DFT results

the gas-phase silylation Sn(CH3)4 + Si2H6 → Sn(SiH3)(CH3)3 + SiH3CH3 by PW6B95-D3(BJ)//ωB97X-D3(BJ) (remark: not checked against measurements) -> activation enthalpy at 298 K (from separated reactants, singlet path) 252.0 kJ/mol
gas-phase abstraction Ni(N,N,N',N'-tetramethylethylenediamine)Cl<sub>2</sub> + F → Ni(CH<sub>3</sub>N(CH<sub>2</sub>)CH<sub>2</sub>CH<sub>2</sub>N(CH<sub>3</sub>)CH<sub>3</sub>)Cl<sub>2</sub> + HF, tmeda: tetramethylethylenediamine by PBE0-D3(BJ)//ωB97X-D3(BJ) (remark: the same calculation in ωB97M-V missed its lab check on activation energies; spin-contaminated; part of the path wasn't followed, so the barrier may be higher) -> activation enthalpy at 298 K (from separated reactants, doublet path) -64.2 kJ/mol
gas-phase protolysis Ru(Me-amd)2(CO)2 + CH3CH(CH3)OH → Ru(CH3CH(CH3)O)(Me-amd)(CO)2 + HMe-amd, HMe-amd: N,N'-dimethylacetamidine, Me-amd: N,N'-dimethylacetamidinate by r²SCAN-D4//ωB97X-D3(BJ) (remark: the same calculation in ωB97M-V missed its lab check on activation energies; the saddle lies below the separated products) -> activation enthalpy at 298 K (from separated reactants, singlet path) 14.9 kJ/mol
protolysis reaction HfCl<sub>4</sub>(g) + (CH<sub>3</sub>)<sub>3</sub>CNH<sub>2</sub>(g) → Hf((CH<sub>3</sub>)<sub>3</sub>CNH)Cl<sub>3</sub>(g) + HCl(g) by ωB97M-V//ωB97X-D3(BJ) (remark: this method missed its lab check on activation energies; the saddle lies below the separated products) -> activation enthalpy at 298 K (from separated reactants, singlet path) 51.2 kJ/mol